Calculated properties

Compound	Symmetry	Theory	ε1 at 633 nm	Imaginary relative permittivity (2nk) at 633 nm
Hf5Fe3	P4/mmm	r²SCAN	-0.05	22
Ta-W compound TaW₂	P-3m1, trigonal	r²SCAN	-2.4	23
Ta-Rh-Pd compound Ta₆RhPd	Pm-3, cubic	r²SCAN	-2.0	37
Sc-Ag-Zn compound ScAg₆Zn₅	Cmmm, orthorhombic	r²SCAN	-16	22
BaPdGa₂Ge (barium palladium gallium germanide)	I4mm, tetragonal	r²SCAN	-2.7	21
Sr₂Ni₄GeSb₃	P-4m2, tetragonal	r²SCAN	-3.8	9.5
Ti₄Ga₂CO	P-3m1, trigonal	r²SCAN	-1.6	22
Pu-Au-Bi compound PuAuBi₂	P4/nmm, tetragonal	r²SCAN+rVV10	0.12	25